formula	space group	case	method	result
Ag2CoAl	Fm-3m	-	DFT-LDA	magnetic moment 0.13 μB per atom
Li2Fe2PAs	P4mm	ferromagnetic (110) planes stacked antiferromagnetically	LAK	density of states within about 0.4 eV of the Fermi level 0.145 states/eV per atom; largest spin moment on one atom 2.545 μB